DFT results

TaNi2Te2 in Pnma, ultrathin sheet, 2 layers
functional: PBEsol+DMFT
largest paramagnetic-state d-shell local moment at long times: 0.066 Bohr magnetons
largest instantaneous d-shell moment m_inst: 1.015 Bohr magnetons
mass enhancement m*/m: 1.179

RhCo2 in Fd-3m
functional: DFT-LDA
remark: doubtful: the average over energy may be far from the value at the Fermi level itself, and can even change the other way
spin polarization near EF: -49.86 %

ZnPb3Se4 in Pm-3m
functional: GGA-PBEsol
elastic-constant Debye temperature TD: 208.4 K

MnNiSn(11-20) surface in P63/mmc, 8.6 Å film
functional: TM
density of states within about 0.2 eV of the Fermi energy: 0.662 states/eV per atom
spin polarization near EF: -28.04 %
largest local magnetic moment (spin contribution): 3.820 Bohr magnetons

Y5N(11-20) surface in R-3m, 5.2 Å film
functional: GGA-PBEsol
vacuum work function: 2.95 eV

IrAl3 in Pnma, In at the Al position (In_Al) (site 1 of 2), 1 in 24
functional: GGA-PBEsol
density of states within about 0.4 eV of the Fermi energy: 0.276 states/eV per atom

BaPtSn3 in I4mm, Ga substituting for Sn (8-fold site), 1 in 15
functional: r2SCAN meta-GGA
energy of substitution: 0.09 eV

InGa4PAs4 in Imm2
functional: PET-MAD-S 1.6 (machine-learned potential)
B0: 63 GPa

GeSi3 in P-4m2, (100) surface, 5.8 Å film, hydrogen-capped
functional: HSE06 hybrid DFT
ionisation energy: 5.13 eV

Ca3Mg4(10-10) surface in P63/m, 8.1 Å film
functional: DFT-LDA
density of states within about 0.2 eV of the Fermi energy: 0.924 states/eV per atom

RuCu2O5 in C2/m, neutral Cu antisite on the Ru site (Cu_Ru), 32-atom cell
functional: OFR2
density of states within about 0.4 eV of the Fermi energy: 0.576 states/eV per atom

Ti3Cu2Al in P4/mmm, neutral Ti antisite on the Al site (Ti_Al), 24-atom cell, from the pure elements
functional: HSE06 hybrid DFT
remark: doubtful: it includes the strain energy of another functional's geometry
energy of formation: 0.91 eV

LaPtGa3(100) surface in I4mm, 10.8 Å film
functional: HISS
remark: doubtful: it includes the strain energy of another functional's geometry
specific surface energy: 1.29 J/m^2

Na3NbSe4(001) surface in I-43m, 7.4 Å film
functional: AM05
remark: doubtful: it includes the strain energy of another functional's geometry
specific surface energy: 0.17 J/m^2

CaTiF6 in Fm-3m
functional: optB86b-vdW
calculated band gap: 4.85 eV

Al5As4Bi in I-4
functional: GGA-PBEsol
mean atomic volume: 24.4 Å³ per atom

CaCoO2 in Cmmm
functional: HISS
net spin moment: 0.75 μB/atom

beryllium oxide in P63/m, neutral He interstitial defect (He_i), 36-atom cell, Be-rich
functional: MS2
remark: doubtful: it includes the strain energy of another functional's geometry
energy of formation: 0.34 eV

MgSn4ZnO6 in Cm, ultrathin sheet, 2 layers
functional: MS0
remark: doubtful
ionisation energy: 4.93 eV

Ga4Al2N3As3 in R3
functional: r2SCAN meta-GGA
density of states within about 0.4 eV of the Fermi energy: 0.116 states/eV per atom

Sc3AsS2 in P-3m1
functional: r2SCAN+SOC
mean atomic volume: 18.6 Å³ per atom

LaBiO4 in I41/a
functional: GGA-PBEsol
electron effective mass: 0.41 m_e

NaPSe3(110) surface in C2/m, 12.0 Å film
functional: SevenNet-l3i5+D3(BJ) (machine-learned potential)
specific surface energy: 0.22 J/m^2

Ti3AuAl2 in Cmmm, (100) surface, 3.9 Å film
functional: EAM (force field)
specific surface energy: 1.16 J/m^2